Computed values

| compound | case | functional | remark | result |
|---|---|---|---|---|
| amorphous 4:2:3 indium-gallium-zinc oxide | In atom (neighbours O at 2.13, 2.17, 2.17, 2.18 and 2.26 Å; H at 2.13 Å; nearest metal In at 2.92 Å; 2.03 Å from the defect) at an O vacancy holding one H (charge 0; as H on metal; the missing O was bonded to 3 In; nearest metals In at 2.0 Å, In at 2.0 Å, In at 2.3 Å, Zn at 2.8 Å and Zn at 3.0 Å) | r2SCAN meta-GGA | not checked against measurements; a learned potential made the glass; it may ionize in a larger cell; this method's Ga and In couplings were 30 to 70% too small in two measured radicals; the isotropic part lacks core polarization; this form is never the stable one in HSE06 | A_iso(¹¹⁵In) 145 MHz; principal value of A(¹¹⁵In) with the smallest magnitude 133 MHz; principal hyperfine parameter Aii of ¹¹⁵In (second largest in magnitude) 136 MHz; principal hyperfine parameter Aii of ¹¹⁵In (largest in magnitude) 167 MHz |
| indium gallium oxide (amorphous, 1 In per 5 Ga) | metal with the most spin at an O vacancy holding one H (charge 0; with one electron trapped on metals) | r2SCAN meta-GGA | not checked against measurements; a learned potential made the glass; this method's Ga and In couplings were 30 to 70% too small in two measured radicals; the isotropic part lacks core polarization; such forms are almost never the stable ones; some sites may ionize in a larger cell; some sites aren't minima in HSE06; some sites have a separate and much higher structure than the next lower charge's | isotropic ¹¹⁵In hfcc, mean across 8 sites where it is In 4269 MHz; isotropic ¹¹⁵In HFCC (minimum over 8 sites with In as that atom) 2754 MHz; isotropic ¹¹⁵In HFCC (maximum over 8 sites with In as that atom) 6465 MHz; scatter (1σ) of the isotropic ¹¹⁵In hyperfine coupling over 8 sites where that is In 1316 MHz |
| amorphous 2:1:1 indium-gallium-zinc oxide | In atom (neighbours O at 2.12, 2.15, 2.19, 2.21 and 2.38 Å; nearest metal In at 3.13 Å; 2.16 Å from the defect) at an O vacancy holding one H (charge 0; as H on metal; the missing O was bonded to 2 In and 1 Ga; nearest metals In at 1.7 Å, Ga at 2.0 Å, In at 2.2 Å, Zn at 3.8 Å and In at 3.9 Å) | LAK on r2SCAN geometries | not checked against measurements; a learned potential made the glass; it may ionize in a larger cell; the isotropic part lacks core polarization; this form is never the stable one in HSE06 | A_iso(¹¹⁵In) 1848 MHz; principal value of A(¹¹⁵In) with the smallest magnitude 1790 MHz; principal hyperfine parameter Aii of ¹¹⁵In (second largest in magnitude) 1791 MHz; principal hyperfine parameter Aii of ¹¹⁵In (largest in magnitude) 1963 MHz |
| amorphous 3:2:1 indium-gallium-zinc oxide | In atom (neighbours O at 2.06, 2.17, 2.19, 2.26, 2.28 and 2.34 Å; nearest metal Zn at 3.19 Å; 4.65 Å from the defect) at an O vacancy with one H 3.3 Å away (charge 0; as H on metal; the missing O was bonded to 1 Ga and 3 Zn; the metals nearest to the vacant site are Ga at 1.7 Å, In at 1.9 Å, Zn at 2.2 Å, Ga at 3.3 Å and In at 3.8 Å) | LAK on r2SCAN geometries | not checked against measurements; a learned potential made the glass; the isotropic part lacks core polarization; this form is never the stable one in HSE06 | A_iso(¹¹⁵In) 40.2 MHz; principal value of A(¹¹⁵In) with the smallest magnitude 37.8 MHz; principal hyperfine parameter Aii of ¹¹⁵In (second largest in magnitude) 37.9 MHz; principal hyperfine parameter Aii of ¹¹⁵In (largest in magnitude) 45.0 MHz |
| amorphous In-Ga-Zn oxide (In:Ga:Zn = 1:3:6) | In atom (neighbours O at 2.05, 2.07, 2.16 and 2.18 Å; nearest metal Zn at 3.04 Å; 3.99 Å from the defect) at an O vacancy holding one H (charge 0; as H on metal; the missing O was bonded to 2 Ga and 2 Zn; nearest metals Ga at 1.8 Å, Ga at 2.1 Å, Zn at 2.5 Å, Zn at 2.9 Å and Zn at 2.9 Å) | LAK on r2SCAN geometries | not checked against measurements; a learned potential made the glass; the isotropic part lacks core polarization; this form is never the stable one in HSE06 | A_iso(¹¹⁵In) 395 MHz; principal value of A(¹¹⁵In) with the smallest magnitude 362 MHz; principal hyperfine parameter Aii of ¹¹⁵In (second largest in magnitude) 368 MHz; principal hyperfine parameter Aii of ¹¹⁵In (largest in magnitude) 456 MHz |
| amorphous 2:3:1 indium-gallium-zinc oxide | In atom (neighbours O at 2.04, 2.09, 2.09 and 2.20 Å; H at 2.08 Å; nearest metal In at 3.16 Å; 2.08 Å from the defect) at an O vacancy holding one H (charge 0; as H on metal; the missing O was bonded to 3 In; nearest metals In at 2.0 Å, In at 2.1 Å, Ga at 2.4 Å, In at 2.6 Å and Ga at 3.1 Å) | HSE06 on r2SCAN geometries | not checked against measurements; a learned potential made the glass; it may ionize in a larger cell; this method's Ga and In couplings were 30 to 70% too small in two measured radicals; the isotropic part lacks core polarization; this form is never the stable one in HSE06 | A_iso(¹¹⁵In) 80.2 MHz; principal value of A(¹¹⁵In) with the smallest magnitude 75.8 MHz; principal hyperfine parameter Aii of ¹¹⁵In (second largest in magnitude) 77.1 MHz; principal hyperfine parameter Aii of ¹¹⁵In (largest in magnitude) 87.9 MHz |
| indium zinc oxide (amorphous, 1 In per 2 Zn) | In atom (neighbours O at 2.09, 2.11, 2.12 and 2.22 Å; nearest metal Zn at 2.99 Å; 1.99 Å from the defect) with the most spin in its sphere at an O vacancy with one H 2.0 Å away (charge 0; as H on metal; the missing O was bonded to 2 In and 2 Zn; the metals nearest to the vacant site are Zn at 1.9 Å, In at 2.0 Å, In at 2.2 Å, Zn at 3.0 Å and Zn at 3.3 Å) | LAK on r2SCAN geometries | not checked against measurements; a learned potential made the glass; it may ionize in a larger cell; the isotropic part lacks core polarization; this form is never the stable one in HSE06 | A_iso(¹¹⁵In) 1456 MHz; principal value of A(¹¹⁵In) with the smallest magnitude 1387 MHz; principal hyperfine parameter Aii of ¹¹⁵In (second largest in magnitude) 1389 MHz; principal hyperfine parameter Aii of ¹¹⁵In (largest in magnitude) 1591 MHz |
| InGaZnO4 (amorphous, low density, 5.53 g/cm³) | In atom (neighbours O at 2.09, 2.10, 2.10, 2.20 and 2.24 Å; nearest metal In at 3.12 Å; 5.58 Å from the defect) at an O vacancy with one H 2.6 Å away (charge 0; as H on metal; the missing O was bonded to 1 Ga and 3 Zn; the metals nearest to the vacant site are Ga at 2.0 Å, Zn at 2.3 Å, Zn at 2.6 Å, Zn at 2.8 Å and Zn at 3.3 Å) | LAK on r2SCAN geometries | not checked against measurements; a learned potential made the glass; the structure isn't a minimum in HSE06; it may ionize in a larger cell; the isotropic part lacks core polarization; this form is never the stable one in HSE06 | A_iso(¹¹⁵In) 84.0 MHz; principal value of A(¹¹⁵In) with the smallest magnitude 83.0 MHz; principal hyperfine parameter Aii of ¹¹⁵In (second largest in magnitude) 83.0 MHz; principal hyperfine parameter Aii of ¹¹⁵In (largest in magnitude) 86.0 MHz |
| amorphous 5:1:6 indium-gallium-zinc oxide | In atom (neighbours O at 2.09, 2.15, 2.21, 2.22, 2.24 and 2.63 Å; nearest metal Zn at 3.13 Å; 5.18 Å from the defect) at an O vacancy holding one H (charge 0; as H on metal; the missing O was bonded to 1 In, 1 Ga and 2 Zn; nearest metals Ga at 1.6 Å, In at 2.0 Å, Zn at 2.6 Å, Zn at 2.7 Å and Zn at 2.7 Å) | LAK on r2SCAN geometries | not checked against measurements; a learned potential made the glass; it may ionize in a larger cell; the isotropic part lacks core polarization; this form is never the stable one in HSE06 | A_iso(¹¹⁵In) 131 MHz; principal value of A(¹¹⁵In) with the smallest magnitude 127 MHz; principal hyperfine parameter Aii of ¹¹⁵In (second largest in magnitude) 128 MHz; principal hyperfine parameter Aii of ¹¹⁵In (largest in magnitude) 137 MHz |